r2SCAN + spin-orbit coupling predicts that hole-type charge carriers in HgZn2Te3 (Cc, monoclinic) (remark: The undoped crystal's own electrons and holes change the coefficient by 10 μV/K or more up to 10¹⁸ per cm³ at 900 K, and the second set's often at heavier doping and lower temperature too. Those values hang on the gap, and on giving electrons and holes the same relaxation time. r2SCAN usually makes a gap too narrow. HSE06 gives these bands a gap of 1.14 eV) has a Seebeck coefficient at 300 K (doping 1e+18 per cm³) of 446 μV/K, a Seebeck coefficient at 300 K (doping 1e+19 per cm³) of 254 μV/K, a Seebeck coefficient at 300 K (doping 1e+20 per cm³) of 95 μV/K and a Seebeck coefficient at 300 K (doping 1e+21 per cm³) of 28 μV/K.
r2SCAN predicts that ordered Hf0.5Ti0.5O2 (P21212, orthorhombic) has a rms displacement along one axis at 0 K (Hf) of 0.028 Å, a rms displacement along one axis at 0 K (Ti) of 0.041 Å and a rms displacement along one axis at 0 K (O) of 0.053 Å.
HSE06 + spin-orbit coupling predicts that conduction-band electrons in LaZnSbO (P4/nmm, tetragonal) has a Seebeck coefficient at 300 K (doping 1e+18 per cm³) of -338 μV/K, a Seebeck coefficient at 300 K (doping 1e+19 per cm³) of -158 μV/K and a Seebeck coefficient at 300 K (doping 1e+20 per cm³) of -42 μV/K.
r2SCAN gives CaTiN2 (Pmmn) a mean phonon frequency (Ca) of 184 cm-1, a mean phonon frequency (Ti) of 353 cm-1 and a mean phonon frequency (N) of 471 cm-1.
r2SCAN gives rutile SnO2 (P42/mnm) a band edge's slope at 300 K (conduction edge at a fixed lattice) of -0.14 meV/K, a band edge's zero point shift (conduction edge at a fixed lattice) of -102 meV and a band edge's shift at 300 K (conduction edge at a fixed lattice) of -124 meV.
r2SCAN+U gives AgCoO2 (P63/mmc, hexagonal) a mean phonon frequency (Ag) of 141 cm-1, a mean phonon frequency (Co) of 352 cm-1 and a mean phonon frequency (O) of 533 cm-1.
r2SCAN gives Ba2ZnGe2O7 (P-421m) (at 600 K) a lattice thermal conductivity within one 100 nm grain (a) of 1.2 W/(m K), a lattice thermal conductivity within one 100 nm grain (b) of 1.2 W/(m K) and a lattice thermal conductivity within one 100 nm grain (c) of 0.98 W/(m K).
r2SCAN+U predicts that Mn3WO6 (R-3) (at 300 K) has a lattice thermal conductivity of 2.0 W/(m K), an isotopically pure lattice thermal conductivity of 2.0 W/(m K), a lattice thermal conductivity in 100 nm grains of 1.8 W/(m K), a lattice thermal diffusivity of 0.73 mm²/s, an isochoric heat capacity of 2.78 MJ/(m³ K) and a heat capacity weighted anharmonic linewidth percent of frequency of 6.0.
r2SCAN predicts that AgScHfS4 (Imma, orthorhombic) has a formation energy of -1.62 eV/atom.
r2SCAN gives Ag2HPO4 (P3112, trigonal) a refractive indices for light polarised (across c) of 1.868 and a refractive indices for light polarised (along c) of 1.876. Experiment gives Ag2HPO4 (phase not stated) a refractive index of 1.8036 (at 589 nm, in the basal plane, 298 K) and a refractive index of 1.7983 (single crystal, at 589 nm, along c, hexagonal, relative to air).
r2SCAN+rVV10 gives YPaS4 (C2/m, monoclinic) (at 600 K) a frequency below which heat is carried in 100 nm grains (50%) of 62 cm-1 and a frequency below which heat is carried in 100 nm grains (90%) of 134 cm-1.
r2SCAN gives Li2B3O4F3 (P212121, orthorhombic) (at 300 K) a frequency below which heat is carried in 100 nm grains (50%) of 57 cm-1 and a frequency below which heat is carried in 100 nm grains (90%) of 615 cm-1.
HSE06 + spin-orbit coupling predicts that conduction-band electrons in CsCu3O2 (P-3m1, trigonal) has a highest power factor over relaxation time (with a coefficient of at least 100 microvolt per K, 300 K) of 16 ×10¹⁰ W/(m K² s).
r2SCAN gives BeZnSi2P4 (I-4, tetragonal) (at 600 K) a lattice thermal conductivity of 17 W/(m K), an isotopically pure lattice thermal conductivity of 18 W/(m K), a lattice thermal conductivity in 100 nm grains of 7.0 W/(m K), a lattice thermal diffusivity of 7.8 mm²/s, an isochoric heat capacity of 2.19 MJ/(m³ K) and a heat capacity weighted anharmonic linewidth percent of frequency of 0.97.
r2SCAN gives ordered Mg0.5Cd0.5S (P-4m2, tetragonal) (remark: without LO-TO splitting) a highest zone-center phonon frequency of 339 cm-1.
r2SCAN+U and HSE06 predicts that V4OF11 (P1, triclinic) has a strongest infrared line of 505 cm-1, a strongest infrared line's intensity of 1158 km/mol, a total infrared intensity of 7936 km/mol and a highest polar longitudinal frequency of 849 cm-1.